compound  case  method  remark  log₁₀ of the forward rate constant k_f (s⁻¹) at 200 °C  log₁₀ of the forward rate constant k_f (s⁻¹) at 300 °C  log₁₀ of the forward rate constant k_f (s⁻¹) at 400 °C
bond-breaking step MoOCl4* → MoOCl3* + Cl* on chlorine-precovered molybdenum (110), 8.0 Cl nm⁻²  1.12 nm² cell  harmonic transition-state theory on optB88-vdW//rev-vdW-DF2  the same calculation in rev-vdW-DF2 missed its lab check on clean surfaces' barriers; the layer rearranges into a higher form than its reference, and a lower one may exist; an adsorbed state may be short-lived; only an estimate, as no saddle converged; may be too fast, as any rise to the separated fragments isn't counted  11.5  12.0  12.4